Relaxed structures from a DFT study of a Si dangling bond (backed by three C) near the interface of SiO2 on the polar faces of 4H-SiC (model 3)

They can include metastable forms and reference structures, such as a clean host or a free molecule. Learned potentials proposed many of the starting structures, and made any amorphous part.

A reaction's end (C91FH8O62Si119, net moment 1 μB), relaxed in r2SCAN:
281
Lattice="11.0972 0 0 -0.4268 11.089 0 -0.2774 0.1456 26.3739" pbc="T T T"
C 4.12 4.503 0.597
C 3.272 7.491 0.579
C 0.036 0.059 0.737
C 8.03 0.795 0.661
C 5.027 1.532 0.689
C 1.957 2.19 0.742
C 10.127 3.019 0.717
C 7.131 3.77 0.669
C 1.152 5.228 0.734
C 6.31 6.715 0.749
C 5.507 9.652 0.665
C 9.296 5.973 0.782
C 0.331 8.179 0.78
C 8.508 8.989 0.809
C 2.413 10.416 0.831
Si 3.713 2.759 1.225
Si 9.77 1.27 1.263
Si 6.735 2.033 1.299
Si 0.724 3.504 1.325
Si 8.846 4.249 1.31
Si 5.847 4.988 1.295
Si 2.864 5.746 1.256
Si 8.027 7.21 1.332
Si 5.01 7.947 1.289
Si 4.187 10.89 1.271
Si -0.107 6.462 1.357
Si 2.027 8.663 1.363
Si 10.227 9.452 1.395
Si 7.172 10.191 1.357
Si 1.623 0.55 1.609
C 9.728 1.282 3.189
C 6.725 2.027 3.189
C 3.72 2.767 3.156
C 0.745 3.504 3.219
C 8.853 4.242 3.206
C 5.857 4.986 3.186
C 2.883 5.735 3.17
C -0.099 6.464 3.243
C 8.015 7.221 3.219
C 5.008 7.946 3.187
C 7.164 10.168 3.23
C 4.167 10.893 3.188
C 2.038 8.67 3.251
C 10.176 9.431 3.273
C 1.613 0.549 3.399
Si 6.299 0.304 3.837
Si 8.438 2.515 3.827
Si 5.435 3.262 3.81
Si 2.456 4.006 3.82
Si 7.575 5.48 3.828
Si 4.582 6.22 3.823
Si 6.722 8.436 3.838
Si 3.343 1.054 3.875
Si 0.31 1.799 3.896
Si 10.563 4.741 3.852
Si 1.609 6.948 3.864
Si 9.725 7.701 3.87
Si 3.742 9.173 3.85
Si 0.768 9.891 3.933
Si 8.879 10.659 3.861
C 6.299 0.301 5.731
C 8.436 2.517 5.728
C 5.441 3.262 5.712
C 2.46 4.005 5.728
C 10.57 4.744 5.749
C 7.577 5.479 5.727
C 4.586 6.22 5.723
C 6.722 8.431 5.733
C 3.741 9.177 5.747
C 3.33 1.052 5.764
C 0.321 1.793 5.777
C 1.611 6.954 5.76
C 9.719 7.699 5.762
C 0.764 9.906 5.806
C 8.87 10.654 5.755
Si 6.722 2.029 6.344
Si 5.865 4.988 6.346
Si 1.612 0.559 6.397
Si 9.714 1.292 6.377
Si 3.74 2.781 6.365
Si 0.755 3.518 6.384
Si 8.862 4.247 6.354
Si 2.888 5.724 6.374
Si -0.097 6.468 6.385
Si 8.008 7.203 6.364
Si 5.015 7.939 6.365
Si 2.042 8.673 6.402
Si 10.147 9.422 6.399
Si 7.155 10.155 6.356
Si 4.171 10.898 6.373
C 6.719 2.027 8.229
C 8.869 4.251 8.238
C 5.864 4.988 8.235
C 7.154 10.148 8.238
C 1.608 0.561 8.291
C 9.719 1.291 8.255
C 3.733 2.781 8.251
C 0.757 3.518 8.278
C 2.886 5.725 8.27
C -0.091 6.477 8.278
C 8.014 7.205 8.252
C 5.011 7.934 8.255
C 2.036 8.677 8.292
C 10.152 9.428 8.286
C 4.161 10.893 8.255
Si 8.01 0.787 8.847
Si 7.156 3.762 8.844
Si 10.992 0.066 8.921
Si 4.999 1.538 8.863
Si 2.04 2.289 8.919
Si 10.14 3.015 8.888
Si 4.162 4.495 8.901
Si 1.182 5.243 8.915
Si 9.3 5.975 8.886
Si 6.306 6.71 8.871
Si 3.306 7.441 8.921
Si 0.33 8.199 8.938
Si 8.447 8.931 8.892
Si 5.445 9.66 8.874
Si 2.456 10.405 8.912
C 8.005 0.775 10.713
C 4.984 1.532 10.742
C 7.159 3.758 10.714
C -0.112 0.078 10.833
C 2.042 2.296 10.828
C 10.134 3.01 10.78
C 4.162 4.496 10.809
C 1.178 5.245 10.817
C 9.314 5.978 10.778
C 6.317 6.711 10.755
C 3.296 7.435 10.831
C 8.463 8.934 10.786
C 5.442 9.65 10.758
C 2.449 10.407 10.807
C 0.333 8.212 10.861
Si 6.715 2.014 11.255
Si 1.606 0.566 11.44
Si 9.662 1.299 11.424
Si 0.736 3.523 11.423
Si 8.858 4.251 11.374
Si 5.892 4.982 11.367
Si 8.033 7.205 11.381
Si 5.02 7.919 11.389
Si 7.156 10.149 11.361
Si 4.166 10.888 11.383
Si 3.76 2.779 11.47
Si 2.873 5.706 11.484
Si -0.087 6.479 11.465
Si 2.047 8.697 11.494
Si 10.151 9.452 11.492
C 6.703 1.973 13.047
C 8.852 4.272 13.242
C 5.91 4.982 13.224
C 7.143 10.128 13.231
C 1.604 0.598 13.325
C 9.607 1.308 13.348
C 0.705 3.528 13.301
C 8.059 7.221 13.253
C 5.028 7.88 13.26
C 4.18 10.874 13.265
C 3.795 2.781 13.448
C 2.866 5.679 13.439
C -0.071 6.494 13.392
C 2.077 8.72 13.435
C 10.163 9.479 13.465
Si 6.314 0.318 13.751
Si 6.742 8.39 13.807
Si 3.361 1.023 13.917
Si 0.234 1.804 13.85
Si 8.242 2.606 13.879
Si 5.65 3.242 13.905
Si 10.51 4.761 13.924
Si 7.593 5.505 13.883
Si 4.632 6.139 13.889
Si 9.723 7.721 13.948
Si 3.853 9.155 13.968
Si 8.776 10.67 13.985
Si 2.39 3.916 14.051
Si 1.65 6.995 14.051
Si 0.812 10.002 14.07
C 7.003 3.115 15.261
O 6.418 0.462 15.376
H 7.602 5.576 15.355
O 6.707 8.263 15.43
O 3.431 0.841 15.54
O 0.084 1.875 15.464
O 4.794 5.939 15.5
F 9.678 7.67 15.549
O 10.274 4.81 15.553
O 4.223 9.123 15.602
O 8.46 10.682 15.617
O 2.059 3.631 15.685
O 1.781 7.17 15.69
O 1.021 10.245 15.715
H 7.06 3.334 16.319
Si 7.107 11.07 16.445
Si 1.016 2.646 16.534
Si 5.562 8.726 16.482
Si 2.41 0.164 16.597
Si 10.536 4.88 17.141
Si 4.71 6.039 17.097
O 1.71 1.439 17.339
Si 1.871 6.758 17.255
O 6.319 9.915 17.286
O 7.897 1.166 17.463
O 0.021 3.42 17.548
O 5.246 7.518 17.507
O 0.61 5.864 17.56
O 3.186 5.885 17.553
O 5.52 4.84 17.793
O 2.741 10.533 17.815
O 9.332 5.48 18.047
O 1.828 7.883 18.415
Si 7.6 1.636 18.958
O 7.046 3.153 19.002
Si 5.741 4.087 19.204
O 10.512 7.662 19.431
Si 2.592 10.533 19.429
Si 9.638 6.278 19.454
O 4.481 3.167 19.636
O 6.525 0.66 19.694
Si 0.912 8.236 19.718
O 8.998 1.576 19.773
O 1.161 9.847 19.84
O 3.837 9.612 19.929
O 8.189 6.686 20.022
O 3.078 0.939 20.066
O 6.005 5.206 20.338
O 10.439 5.191 20.372
O 5.881 7.862 20.508
Si 3.859 2.177 20.77
Si 6.781 6.55 20.788
Si 4.782 8.925 21.046
O 1.364 7.636 21.167
Si 6.284 0.588 21.309
Si 9.058 1.682 21.379
O 5.036 1.537 21.686
O 2.933 3.047 21.762
O 9.408 3.187 21.803
Si 10.359 4.487 21.822
O 5.587 10.147 21.766
O 10.14 0.664 22.002
O 7.614 1.222 21.983
O 2.778 5.694 22.091
O 3.823 8.114 22.053
Si 2.467 7.274 22.296
O 0.692 4.115 22.449
O 7.11 6.385 22.37
Si 2.293 4.246 22.627
O 9.647 5.546 22.793
O 8.739 9.645 23.249
Si 8.258 6 23.431
Si 9.505 11.062 23.44
O 2.013 7.599 23.857
O -0.123 11.018 24.109
O 2.703 4.191 24.21
O 8.675 7.286 24.299
Si 8.061 8.746 24.414
O 9.036 0.839 24.461
O 7.762 4.925 24.503
O 6.454 8.621 24.516
O 5.276 4.131 24.603
O 7.147 2.438 24.655
O 3.962 9.117 24.678
O 5.964 11.109 24.656
O 4.079 6.41 24.75
Si 3.169 7.736 25.043
Si 3.916 4.827 25.103
Si 7.596 0.998 25.181
Si 6.756 3.882 25.191
Si 5.387 9.68 25.182
Si 0.824 0.396 25.556
O 1.364 1.971 25.695
O 8.543 9.443 25.783
O 1.747 10.551 25.78
H 4.756 1.661 25.963
H 9.884 3.189 25.992
H 0.822 5.368 26.009
H 6.052 6.858 26.027
H 9.055 6.134 26.067
H 0.053 8.335 26.056

A reaction's end (C91FH8O62Si119, net moment 1 μB), relaxed in r2SCAN:
281
Lattice="11.0972 0 0 -0.4268 11.089 0 -0.2774 0.1456 26.3739" pbc="T T T"
C 4.123 4.499 0.596
C 3.273 7.488 0.58
C 0.037 0.055 0.737
C 8.031 0.791 0.661
C 5.028 1.528 0.688
C 1.958 2.187 0.741
C 10.128 3.015 0.718
C 7.134 3.767 0.668
C 1.153 5.224 0.733
C 6.312 6.712 0.749
C 5.508 9.648 0.666
C 9.297 5.97 0.782
C 0.332 8.176 0.78
C 8.509 8.986 0.81
C 2.414 10.413 0.83
Si 3.715 2.755 1.223
Si 9.771 1.266 1.263
Si 6.737 2.03 1.298
Si 0.725 3.5 1.324
Si 8.848 4.245 1.31
Si 5.849 4.984 1.294
Si 2.865 5.742 1.254
Si 8.028 7.207 1.332
Si 5.011 7.944 1.29
Si 4.188 10.887 1.271
Si -0.105 6.459 1.356
Si 2.028 8.66 1.363
Si 10.228 9.449 1.395
Si 7.173 10.187 1.359
Si 1.624 0.547 1.609
C 9.729 1.278 3.19
C 6.726 2.023 3.189
C 3.722 2.763 3.154
C 0.746 3.5 3.219
C 8.854 4.238 3.206
C 5.858 4.982 3.185
C 2.884 5.732 3.168
C -0.098 6.461 3.241
C 8.016 7.218 3.219
C 5.009 7.943 3.188
C 7.165 10.165 3.232
C 4.168 10.89 3.188
C 2.038 8.667 3.251
C 10.176 9.427 3.273
C 1.613 0.545 3.4
Si 6.3 0.3 3.839
Si 8.439 2.511 3.827
Si 5.436 3.257 3.809
Si 2.458 4.002 3.817
Si 7.576 5.477 3.827
Si 4.583 6.217 3.821
Si 6.723 8.434 3.839
Si 3.344 1.049 3.875
Si 0.31 1.794 3.896
Si 10.565 4.738 3.85
Si 1.61 6.945 3.862
Si 9.725 7.697 3.869
Si 3.742 9.17 3.851
Si 0.767 9.887 3.935
Si 8.879 10.654 3.863
C 6.301 0.295 5.734
C 8.437 2.513 5.728
C 5.443 3.256 5.711
C 2.462 4.001 5.724
C 10.572 4.74 5.747
C 7.578 5.476 5.726
C 4.587 6.217 5.721
C 6.722 8.428 5.735
C 3.74 9.174 5.748
C 3.33 1.046 5.763
C 0.321 1.788 5.777
C 1.611 6.951 5.756
C 9.72 7.696 5.762
C 0.761 9.901 5.81
C 8.869 10.648 5.757
Si 6.724 2.023 6.344
Si 5.866 4.984 6.342
Si 1.611 0.554 6.398
Si 9.713 1.285 6.377
Si 3.742 2.774 6.362
Si 0.758 3.514 6.378
Si 8.864 4.244 6.351
Si 2.888 5.721 6.368
Si -0.095 6.465 6.383
Si 8.008 7.201 6.362
Si 5.014 7.937 6.364
Si 2.041 8.67 6.404
Si 10.143 9.415 6.406
Si 7.157 10.149 6.364
Si 4.172 10.894 6.376
C 6.722 2.019 8.228
C 3.734 2.772 8.245
C 8.872 4.248 8.234
C 5.864 4.985 8.23
C 8.014 7.203 8.248
C 1.606 0.554 8.292
C 9.716 1.28 8.254
C 0.762 3.513 8.268
C 2.884 5.724 8.261
C -0.09 6.475 8.275
C 5.01 7.933 8.255
C 2.036 8.674 8.295
C 10.145 9.42 8.299
C 7.158 10.14 8.254
C 4.163 10.891 8.26
Si 7.156 3.753 8.833
Si 10.99 0.059 8.927
Si 8.009 0.782 8.86
Si 5.004 1.537 8.867
Si 2.041 2.283 8.915
Si 10.147 3.004 8.872
Si 4.154 4.489 8.884
Si 1.182 5.238 8.909
Si 9.299 5.979 8.879
Si 6.307 6.712 8.864
Si 3.308 7.438 8.919
Si 0.329 8.196 8.943
Si 8.443 8.916 8.918
Si 5.445 9.657 8.882
Si 2.458 10.402 8.913
C 8.002 0.77 10.735
C 7.16 3.756 10.697
C 6.314 6.714 10.744
C -0.115 0.067 10.838
C 4.994 1.536 10.752
C 2.044 2.289 10.825
C 10.147 2.994 10.753
C 4.145 4.49 10.779
C 1.177 5.241 10.808
C 9.316 5.984 10.768
C 3.299 7.434 10.833
C 8.453 8.906 10.836
C 5.442 9.65 10.769
C 2.453 10.407 10.808
C 0.334 8.21 10.866
Si 6.721 2.023 11.283
Si 8.878 4.247 11.312
Si 5.873 4.986 11.308
Si 1.605 0.56 11.44
Si 9.667 1.294 11.427
Si 0.739 3.517 11.413
Si 8.02 7.16 11.436
Si 5.024 7.92 11.393
Si 7.152 10.139 11.39
Si 4.17 10.893 11.388
Si 3.76 2.78 11.465
Si 2.872 5.703 11.475
Si -0.086 6.478 11.462
Si 2.048 8.698 11.491
Si 10.148 9.439 11.515
C 6.716 2.003 13.093
C 8.904 4.26 13.135
C 5.854 4.991 13.126
C 1.606 0.593 13.324
C 0.709 3.522 13.294
C 5.029 7.887 13.273
C 7.137 10.115 13.269
C 4.188 10.889 13.271
C 9.613 1.306 13.355
C 3.792 2.785 13.446
C 2.866 5.681 13.437
C -0.055 6.483 13.384
C 8.017 7.112 13.37
C 2.078 8.727 13.426
C 10.155 9.476 13.484
Si 6.318 0.342 13.774
Si 0.241 1.8 13.847
Si 6.737 8.36 13.85
Si 3.36 1.03 13.919
Si 8.282 2.659 13.863
Si 5.645 3.304 13.892
Si 10.511 4.759 13.895
Si 7.533 5.265 13.886
Si 4.632 6.142 13.869
Si 2.39 3.919 14.043
Si 1.653 7.001 14.04
Si 9.72 7.688 13.99
Si 3.848 9.169 13.956
Si 8.774 10.673 14.006
Si 0.809 10 14.075
C 7.16 3.731 15.113
O 6.431 0.57 15.39
O 3.43 0.847 15.542
O 0.1 1.868 15.461
O 10.2 4.817 15.524
O 4.857 5.951 15.482
O 6.707 8.263 15.498
O 4.216 9.155 15.59
O 8.437 10.693 15.637
O 2.06 3.638 15.676
O 1.785 7.208 15.674
O 1.024 10.246 15.718
H 7.167 3.725 16.199
Si 1.027 2.648 16.526
Si 5.514 8.765 16.51
Si 7.092 11.124 16.46
Si 2.411 0.167 16.6
H 8.139 8.134 16.564
Si 10.506 4.874 17.112
Si 4.694 6.049 17.08
Si 1.853 6.761 17.23
O 1.719 1.447 17.342
F 8.761 8.146 17.266
O 6.268 9.973 17.281
O 7.894 1.221 17.468
O 0.027 3.433 17.521
O 0.563 5.896 17.486
O 3.159 5.859 17.485
O 5.181 7.545 17.512
O 5.507 4.875 17.809
O 2.742 10.529 17.813
O 9.314 5.433 18.052
O 1.836 7.852 18.421
Si 7.599 1.677 18.97
O 7.033 3.188 19.022
Si 5.719 4.11 19.218
Si 9.626 6.261 19.442
O 10.521 7.631 19.446
Si 2.591 10.526 19.429
O 4.462 3.175 19.629
O 6.531 0.684 19.694
Si 0.914 8.215 19.72
O 8.997 1.618 19.784
O 1.163 9.828 19.832
O 3.842 9.611 19.925
O 8.182 6.654 20.03
O 3.074 0.933 20.065
O 5.967 5.222 20.36
O 10.434 5.169 20.358
O 5.894 7.876 20.511
Si 3.849 2.179 20.764
Si 6.776 6.553 20.799
Si 4.788 8.932 21.047
O 1.378 7.628 21.17
Si 6.283 0.603 21.307
Si 9.057 1.695 21.392
O 5.032 1.55 21.679
O 2.919 3.044 21.757
O 9.416 3.191 21.841
Si 10.361 4.497 21.822
O 5.585 10.162 21.762
O 10.132 0.66 21.999
O 7.609 1.235 21.988
O 2.8 5.693 22.093
O 3.832 8.119 22.056
Si 2.48 7.272 22.298
O 7.102 6.392 22.383
O 0.695 4.14 22.456
Si 2.297 4.25 22.627
O 9.648 5.572 22.775
O 8.739 9.638 23.25
Si 8.26 6.002 23.43
Si 9.504 11.058 23.438
O 2.019 7.595 23.857
O -0.124 11.017 24.107
O 2.711 4.187 24.209
O 8.669 7.281 24.312
Si 8.059 8.744 24.416
O 9.034 0.834 24.46
O 7.781 4.91 24.495
O 6.452 8.62 24.516
O 5.286 4.139 24.6
O 7.143 2.431 24.657
O 3.96 9.117 24.681
O 5.962 11.106 24.657
O 4.083 6.41 24.753
Si 3.171 7.735 25.045
Si 3.922 4.827 25.102
Si 7.596 0.994 25.182
Si 6.763 3.881 25.189
Si 5.386 9.678 25.184
Si 0.823 0.393 25.554
O 1.364 1.967 25.694
O 8.541 9.444 25.785
O 1.747 10.548 25.779
H 4.758 1.657 25.963
H 9.884 3.184 25.993
H 0.822 5.364 26.008
H 6.053 6.856 26.028
H 9.055 6.13 26.067
H 0.054 8.333 26.056

A reaction's end (C91FH8O62Si119, net moment 1 μB), relaxed in r2SCAN:
281
Lattice="11.0972 0 0 -0.4268 11.089 0 -0.2774 0.1456 26.3739" pbc="T T T"
C 4.121 4.5 0.597
C 3.271 7.489 0.579
C 0.035 0.056 0.739
C 8.03 0.792 0.662
C 5.027 1.529 0.688
C 1.956 2.187 0.742
C 10.127 3.015 0.718
C 7.132 3.767 0.668
C 1.151 5.224 0.734
C 6.309 6.712 0.749
C 5.507 9.649 0.666
C 9.294 5.97 0.782
C 0.33 8.176 0.781
C 8.507 8.987 0.81
C 2.413 10.413 0.832
Si 3.713 2.755 1.224
Si 9.769 1.266 1.264
Si 6.735 2.03 1.299
Si 0.723 3.501 1.325
Si 8.846 4.245 1.311
Si 5.847 4.985 1.295
Si 2.862 5.743 1.255
Si 8.026 7.207 1.332
Si 5.009 7.944 1.29
Si 4.187 10.887 1.272
Si -0.108 6.459 1.357
Si 2.026 8.661 1.364
Si 10.226 9.449 1.396
Si 7.172 10.188 1.359
Si 1.622 0.547 1.61
C 9.726 1.278 3.191
C 6.724 2.023 3.189
C 3.719 2.762 3.155
C 0.743 3.5 3.219
C 8.851 4.238 3.206
C 5.856 4.982 3.185
C 2.881 5.732 3.168
C -0.101 6.461 3.241
C 8.013 7.218 3.219
C 5.006 7.943 3.188
C 7.162 10.165 3.231
C 4.166 10.89 3.189
C 2.035 8.667 3.252
C 10.173 9.427 3.274
C 1.611 0.545 3.401
Si 6.297 0.299 3.839
Si 8.436 2.51 3.828
Si 5.433 3.257 3.81
Si 2.455 4.002 3.818
Si 7.573 5.476 3.827
Si 4.58 6.217 3.822
Si 6.72 8.434 3.839
Si 3.34 1.049 3.876
Si 0.307 1.794 3.897
Si 10.562 4.737 3.851
Si 1.607 6.945 3.862
Si 9.722 7.697 3.87
Si 3.739 9.17 3.851
Si 0.764 9.887 3.936
Si 8.876 10.654 3.864
C 6.297 0.294 5.734
C 8.433 2.512 5.728
C 5.439 3.256 5.711
C 2.458 4 5.724
C 10.569 4.739 5.747
C 7.574 5.475 5.725
C 4.583 6.217 5.72
C 6.718 8.428 5.734
C 3.736 9.173 5.748
C 3.325 1.045 5.764
C 0.317 1.788 5.779
C 1.607 6.951 5.756
C 9.716 7.695 5.762
C 0.757 9.901 5.81
C 8.865 10.648 5.758
Si 6.72 2.022 6.344
Si 5.862 4.984 6.341
Si 1.607 0.553 6.399
Si 9.709 1.284 6.379
Si 3.738 2.773 6.362
Si 0.754 3.514 6.38
Si 8.86 4.243 6.351
Si 2.883 5.721 6.368
Si -0.099 6.465 6.383
Si 8.004 7.2 6.361
Si 5.01 7.936 6.364
Si 2.037 8.67 6.404
Si 10.14 9.415 6.407
Si 7.152 10.149 6.365
Si 4.168 10.894 6.377
C 6.717 2.017 8.228
C 3.729 2.771 8.245
C 8.867 4.247 8.234
C 5.859 4.984 8.228
C 8.009 7.201 8.246
C 1.6 0.553 8.294
C 9.712 1.279 8.256
C 0.757 3.512 8.271
C 2.878 5.723 8.261
C -0.095 6.474 8.275
C 5.005 7.933 8.253
C 2.03 8.674 8.294
C 10.14 9.419 8.3
C 7.152 10.14 8.253
C 4.158 10.89 8.26
Si 7.151 3.752 8.832
Si 10.985 0.057 8.931
Si 8.004 0.781 8.862
Si 5 1.535 8.868
Si 2.036 2.281 8.918
Si 10.142 3.002 8.874
Si 4.149 4.488 8.882
Si 1.175 5.238 8.911
Si 9.295 5.978 8.878
Si 6.302 6.71 8.862
Si 3.302 7.438 8.918
Si 0.324 8.194 8.944
Si 8.437 8.915 8.915
Si 5.439 9.656 8.882
Si 2.452 10.402 8.916
C 7.998 0.769 10.737
C 7.154 3.754 10.696
C 6.307 6.713 10.741
C 10.977 0.064 10.846
C 4.989 1.534 10.752
C 2.037 2.285 10.827
C 10.141 2.991 10.754
C 4.14 4.489 10.773
C 1.167 5.241 10.813
C 9.311 5.983 10.766
C 3.29 7.434 10.827
C 8.445 8.905 10.828
C 5.435 9.649 10.767
C 2.447 10.407 10.811
C 0.328 8.209 10.869
Si 6.715 2.021 11.285
Si 8.872 4.245 11.31
Si 5.866 4.984 11.306
Si 9.662 1.293 11.435
Si 0.732 3.513 11.415
Si 8.011 7.158 11.427
Si 5.014 7.918 11.39
Si 7.145 10.138 11.388
Si 4.164 10.892 11.391
Si 1.6 0.557 11.452
Si 3.754 2.78 11.463
Si 2.867 5.702 11.468
Si -0.093 6.477 11.468
Si 2.043 8.699 11.493
Si 10.138 9.437 11.51
C 6.71 2 13.096
C 8.897 4.256 13.131
C 5.849 4.99 13.123
C 1.599 0.58 13.338
C 0.703 3.518 13.294
C 8.016 7.114 13.35
C 5.019 7.883 13.265
C 7.128 10.114 13.264
C 4.183 10.888 13.274
C 9.61 1.304 13.368
C 3.785 2.788 13.436
C 2.861 5.678 13.415
C -0.073 6.492 13.408
C 2.084 8.725 13.428
C 10.125 9.458 13.482
Si 6.313 0.338 13.776
Si 6.728 8.355 13.845
Si 3.357 1.033 13.917
Si 0.241 1.795 13.863
Si 8.276 2.658 13.866
Si 5.639 3.304 13.89
Si 10.503 4.752 13.893
Si 7.529 5.267 13.882
Si 4.623 6.139 13.865
Si 2.386 3.925 14.03
Si 1.665 6.998 14.04
Si 9.688 7.68 13.986
Si 3.851 9.168 13.964
Si 8.76 10.666 14.005
Si 0.798 9.972 14.111
C 7.154 3.733 15.111
H 0.321 8.504 15.286
O 6.438 0.554 15.393
O 3.469 0.903 15.545
O 0.116 1.885 15.48
O 10.188 4.784 15.519
O 4.822 5.921 15.48
O 6.68 8.242 15.468
F 9.551 7.589 15.59
O 4.216 9.161 15.597
O 8.446 10.677 15.64
O 2.06 3.678 15.669
O 1.931 7.154 15.674
O 1.051 10.344 15.743
H 7.161 3.728 16.196
Si 1.039 2.689 16.532
Si 5.531 8.74 16.495
Si 7.096 11.096 16.459
Si 2.46 0.241 16.619
Si 10.508 4.902 17.097
Si 4.707 6.022 17.081
Si 1.908 6.734 17.24
O 6.286 9.942 17.284
O 1.766 1.518 17.362
O 0.565 5.939 17.431
O 7.898 1.196 17.467
O 0.042 3.473 17.535
O 5.177 7.524 17.502
O 3.186 5.81 17.55
O 5.547 4.854 17.794
O 2.784 10.58 17.821
O 9.329 5.489 18.043
O 1.874 7.845 18.415
Si 7.612 1.657 18.966
O 7.065 3.175 19.026
Si 5.753 4.103 19.209
Si 9.65 6.282 19.448
O 10.541 7.655 19.413
Si 2.616 10.545 19.432
O 4.494 3.178 19.636
O 6.536 0.677 19.699
Si 0.943 8.226 19.703
O 9.013 1.583 19.776
O 1.185 9.839 19.808
O 3.857 9.619 19.929
O 8.208 6.697 20.028
O 3.091 0.943 20.086
O 6.008 5.228 20.338
O 10.453 5.193 20.361
O 5.906 7.883 20.51
Si 3.873 2.189 20.774
Si 6.796 6.564 20.791
Si 4.8 8.937 21.05
O 1.386 7.642 21.16
Si 6.296 0.603 21.314
Si 9.073 1.687 21.382
O 5.053 1.557 21.691
O 2.942 3.057 21.761
O 9.428 3.191 21.805
Si 10.371 4.496 21.816
O 5.596 10.163 21.771
O 10.148 0.662 22.004
O 7.628 1.234 21.987
O 2.798 5.701 22.09
O 3.842 8.121 22.053
Si 2.485 7.28 22.294
O 0.704 4.133 22.446
O 7.117 6.393 22.373
Si 2.305 4.257 22.627
O 9.653 5.557 22.78
O 8.737 9.642 23.249
Si 8.266 6 23.43
Si 9.506 11.058 23.441
O 2.021 7.603 23.852
O -0.123 11.011 24.112
O 2.709 4.195 24.211
O 8.678 7.283 24.305
Si 8.061 8.743 24.415
O 9.038 0.838 24.462
O 7.775 4.916 24.495
O 6.454 8.617 24.517
O 5.283 4.139 24.601
O 7.145 2.433 24.656
O 3.963 9.118 24.679
O 5.967 11.105 24.656
O 4.082 6.413 24.753
Si 3.17 7.738 25.044
Si 3.921 4.83 25.105
Si 7.598 0.996 25.183
Si 6.761 3.881 25.189
Si 5.389 9.678 25.184
Si 0.823 0.392 25.557
O 1.362 1.967 25.695
O 8.542 9.443 25.784
O 1.747 10.548 25.781
H 4.756 1.657 25.963
H 9.882 3.184 25.993
H 0.82 5.364 26.008
H 6.05 6.856 26.028
H 9.053 6.13 26.068
H 0.052 8.334 26.057
